r²SCAN run on Rh₂PtSb (P4/mmm) finished: ε_2 at 3 eV excluding the intraband (Drude) term = 21, ε_2 at 5 eV excluding the intraband (Drude) term = 9.7
r²SCAN run on Eu₂Zn₂As₃ (C2/m) finished: ε_2 at 0.5 eV excluding the intraband (Drude) term = 18, ε_2 at 0.75 eV excluding the intraband (Drude) term = 8.5, ε_2 at 1 eV excluding the intraband (Drude) term = 7.6, ε_2 at 1.25 eV excluding the intraband (Drude) term = 5.5, ε_2 at 1.5 eV excluding the intraband (Drude) term = 6.2, ε_2 at 2 eV excluding the intraband (Drude) term = 6.2
r2SCAN+rVV10 run on PdTe₂ (Pnma) finished: ε_2 at 3 eV excluding the intraband (Drude) term = 9.5, ε_2 at 5 eV excluding the intraband (Drude) term = 4.1
r²SCAN run on Ba₃In₂Sn₉ (Immm) finished: ε_2 at 0.5 eV excluding the intraband (Drude) term = 82, ε_2 at 0.75 eV excluding the intraband (Drude) term = 65, ε_2 at 1 eV excluding the intraband (Drude) term = 48, ε_2 at 1.25 eV excluding the intraband (Drude) term = 37, ε_2 at 1.5 eV excluding the intraband (Drude) term = 32, ε_2 at 2 eV excluding the intraband (Drude) term = 23
r²SCAN run on V₃NiRu₄ (I4/mmm) finished: ε_2 at 0.5 eV excluding the intraband (Drude) term = 49, ε_2 at 0.75 eV excluding the intraband (Drude) term = 62, ε_2 at 1 eV excluding the intraband (Drude) term = 69, ε_2 at 1.25 eV excluding the intraband (Drude) term = 68, ε_2 at 1.5 eV excluding the intraband (Drude) term = 60, ε_2 at 2 eV excluding the intraband (Drude) term = 45
r²SCAN run on La₄Ni₃Cu (Pmm2) finished: ε_2 at 3 eV excluding the intraband (Drude) term = 13, ε_2 at 5 eV excluding the intraband (Drude) term = 5.7
r²SCAN run on BaAg3In3 (Pmmn) finished: ε_2 at 0.5 eV excluding the intraband (Drude) term = 90, ε_2 at 0.75 eV excluding the intraband (Drude) term = 63, ε_2 at 1 eV excluding the intraband (Drude) term = 48, ε_2 at 1.25 eV excluding the intraband (Drude) term = 34, ε_2 at 1.5 eV excluding the intraband (Drude) term = 23, ε_2 at 2 eV excluding the intraband (Drude) term = 14
r2SCAN+rVV10 run on CuSbAs₂ (I4̄2d) finished: ε_2 at 0.5 eV excluding the intraband (Drude) term = 8.8, ε_2 at 0.75 eV excluding the intraband (Drude) term = 32, ε_2 at 1 eV excluding the intraband (Drude) term = 30, ε_2 at 1.25 eV excluding the intraband (Drude) term = 20, ε_2 at 1.5 eV excluding the intraband (Drude) term = 17, ε_2 at 2 eV excluding the intraband (Drude) term = 16
r²SCAN run on Y₂Rh₂Zn₃ (C2/m) finished: ε_2 at 0.5 eV excluding the intraband (Drude) term = 61, ε_2 at 0.75 eV excluding the intraband (Drude) term = 51, ε_2 at 1 eV excluding the intraband (Drude) term = 38, ε_2 at 1.25 eV excluding the intraband (Drude) term = 33, ε_2 at 1.5 eV excluding the intraband (Drude) term = 25, ε_2 at 2 eV excluding the intraband (Drude) term = 15
r²SCAN run on Ca₂Pd₃CuSi₄ (P4̄m2) finished: ε_2 at 0.5 eV excluding the intraband (Drude) term = 69, ε_2 at 0.75 eV excluding the intraband (Drude) term = 46, ε_2 at 1 eV excluding the intraband (Drude) term = 30, ε_2 at 1.25 eV excluding the intraband (Drude) term = 24, ε_2 at 1.5 eV excluding the intraband (Drude) term = 16, ε_2 at 2 eV excluding the intraband (Drude) term = 10
r²SCAN run on Au₂CuAl (C2/m) finished: ε_2 at 0.5 eV excluding the intraband (Drude) term = 46, ε_2 at 0.75 eV excluding the intraband (Drude) term = 25, ε_2 at 1 eV excluding the intraband (Drude) term = 14, ε_2 at 1.25 eV excluding the intraband (Drude) term = 9.7, ε_2 at 1.5 eV excluding the intraband (Drude) term = 9.4, ε_2 at 2 eV excluding the intraband (Drude) term = 10
r²SCAN run on SrRhZn₂ (Cmcm) finished: ε_2 at 0.5 eV excluding the intraband (Drude) term = 46, ε_2 at 0.75 eV excluding the intraband (Drude) term = 31, ε_2 at 1 eV excluding the intraband (Drude) term = 29, ε_2 at 1.25 eV excluding the intraband (Drude) term = 20, ε_2 at 1.5 eV excluding the intraband (Drude) term = 24, ε_2 at 2 eV excluding the intraband (Drude) term = 15
r2SCAN+rVV10 run on Ag₂AuAsTe₄ (P2/m) finished: ε_2 at 3 eV excluding the intraband (Drude) term = 11, ε_2 at 5 eV excluding the intraband (Drude) term = 4.6
r²SCAN run on Zr₃Zn₃C (Fd3̄m) finished: ε_2 at 0.5 eV excluding the intraband (Drude) term = 52, ε_2 at 0.75 eV excluding the intraband (Drude) term = 45, ε_2 at 1 eV excluding the intraband (Drude) term = 48, ε_2 at 1.25 eV excluding the intraband (Drude) term = 32, ε_2 at 1.5 eV excluding the intraband (Drude) term = 27, ε_2 at 2 eV excluding the intraband (Drude) term = 19
r²SCAN run on ScTiPt₂Cu₂Al₂ (P4̄m2) finished: ε_2 at 0.5 eV excluding the intraband (Drude) term = 23, ε_2 at 0.75 eV excluding the intraband (Drude) term = 8.2, ε_2 at 1 eV excluding the intraband (Drude) term = 13, ε_2 at 1.25 eV excluding the intraband (Drude) term = 39, ε_2 at 1.5 eV excluding the intraband (Drude) term = 32, ε_2 at 2 eV excluding the intraband (Drude) term = 16
r²SCAN run on RhSn (P6/mmm) finished: ε_2 at 0.5 eV excluding the intraband (Drude) term = 10, ε_2 at 0.75 eV excluding the intraband (Drude) term = 10, ε_2 at 1 eV excluding the intraband (Drude) term = 11, ε_2 at 1.25 eV excluding the intraband (Drude) term = 10, ε_2 at 1.5 eV excluding the intraband (Drude) term = 14, ε_2 at 2 eV excluding the intraband (Drude) term = 20
r²SCAN run on Y3PdPt2 (Cmmm) finished: ε_2 at 3 eV excluding the intraband (Drude) term = 4.8, ε_2 at 5 eV excluding the intraband (Drude) term = 14
r²SCAN run on La₃ScSn₂ (Immm) finished: ε_2 at 3 eV excluding the intraband (Drude) term = 11, ε_2 at 5 eV excluding the intraband (Drude) term = 8.5
r²SCAN run on Ba2Pt4In3Bi (P-4m2) finished: ε_2 at 3 eV excluding the intraband (Drude) term = 6.7, ε_2 at 5 eV excluding the intraband (Drude) term = 6.7
r²SCAN run on CaRhAs (P2₁3) finished: ε_2 at 0.5 eV excluding the intraband (Drude) term = 41, ε_2 at 0.75 eV excluding the intraband (Drude) term = 42, ε_2 at 1 eV excluding the intraband (Drude) term = 35, ε_2 at 1.25 eV excluding the intraband (Drude) term = 24, ε_2 at 1.5 eV excluding the intraband (Drude) term = 15, ε_2 at 2 eV excluding the intraband (Drude) term = 17
r²SCAN run on La₃Ni₆Zn₂ (Im3̄m) finished: ε_2 at 0.5 eV excluding the intraband (Drude) term = 68, ε_2 at 0.75 eV excluding the intraband (Drude) term = 59, ε_2 at 1 eV excluding the intraband (Drude) term = 43, ε_2 at 1.25 eV excluding the intraband (Drude) term = 38, ε_2 at 1.5 eV excluding the intraband (Drude) term = 37, ε_2 at 2 eV excluding the intraband (Drude) term = 27
r²SCAN run on HoZn2 (Imma) finished: ε_2 at 0.5 eV excluding the intraband (Drude) term = 59, ε_2 at 0.75 eV excluding the intraband (Drude) term = 57, ε_2 at 1 eV excluding the intraband (Drude) term = 41, ε_2 at 1.25 eV excluding the intraband (Drude) term = 24, ε_2 at 1.5 eV excluding the intraband (Drude) term = 20, ε_2 at 2 eV excluding the intraband (Drude) term = 12
r²SCAN run on Ta2NbRh (Ama2) finished: ε_2 at 3 eV excluding the intraband (Drude) term = 18, ε_2 at 5 eV excluding the intraband (Drude) term = 11
r²SCAN run on Tb₃Pt₂Ga₉ (Immm) finished: ε_2 at 0.5 eV excluding the intraband (Drude) term = 34, ε_2 at 0.75 eV excluding the intraband (Drude) term = 29, ε_2 at 1 eV excluding the intraband (Drude) term = 33, ε_2 at 1.25 eV excluding the intraband (Drude) term = 31, ε_2 at 1.5 eV excluding the intraband (Drude) term = 29, ε_2 at 2 eV excluding the intraband (Drude) term = 24
r²SCAN run on Mg₃Ni₂₀B₆ (Fm3̄m) finished: ε_2 at 0.5 eV excluding the intraband (Drude) term = 93, ε_2 at 0.75 eV excluding the intraband (Drude) term = 99, ε_2 at 1 eV excluding the intraband (Drude) term = 51, ε_2 at 1.25 eV excluding the intraband (Drude) term = 34, ε_2 at 1.5 eV excluding the intraband (Drude) term = 31, ε_2 at 2 eV excluding the intraband (Drude) term = 17
r²SCAN run on Nb₃Au (Cmmm) finished: ε_2 at 3 eV excluding the intraband (Drude) term = 17, ε_2 at 5 eV excluding the intraband (Drude) term = 14
r2SCAN+rVV10 run on Fr3Sb (P63/mmc) finished: ε_2 at 0.5 eV excluding the intraband (Drude) term = 1.3, ε_2 at 0.75 eV excluding the intraband (Drude) term = 2.0, ε_2 at 1 eV excluding the intraband (Drude) term = 5.0, ε_2 at 1.25 eV excluding the intraband (Drude) term = 5.9, ε_2 at 1.5 eV excluding the intraband (Drude) term = 3.9, ε_2 at 2 eV excluding the intraband (Drude) term = 5.3
r²SCAN run on Nb₅Ga₂Al (I4/mcm) finished: ε_2 at 3 eV excluding the intraband (Drude) term = 20, ε_2 at 5 eV excluding the intraband (Drude) term = 7.9
r²SCAN run on YPt₂Sn (P2₁/m) finished: ε_2 at 3 eV excluding the intraband (Drude) term = 11, ε_2 at 5 eV excluding the intraband (Drude) term = 7.3
r²SCAN run on BaCaAu₂ (P4/mmm) finished: ε_2 at 3 eV excluding the intraband (Drude) term = 9.8, ε_2 at 5 eV excluding the intraband (Drude) term = 4.9
r²SCAN run on HfZrCu₆ (Pmm2) finished: ε_2 at 0.5 eV excluding the intraband (Drude) term = 56, ε_2 at 0.75 eV excluding the intraband (Drude) term = 37, ε_2 at 1 eV excluding the intraband (Drude) term = 28, ε_2 at 1.25 eV excluding the intraband (Drude) term = 23, ε_2 at 1.5 eV excluding the intraband (Drude) term = 18, ε_2 at 2 eV excluding the intraband (Drude) term = 16
r²SCAN run on SrInGa₃ (Cmcm) finished: ε_2 at 0.5 eV excluding the intraband (Drude) term = 24, ε_2 at 0.75 eV excluding the intraband (Drude) term = 28, ε_2 at 1 eV excluding the intraband (Drude) term = 32, ε_2 at 1.25 eV excluding the intraband (Drude) term = 29, ε_2 at 1.5 eV excluding the intraband (Drude) term = 28, ε_2 at 2 eV excluding the intraband (Drude) term = 28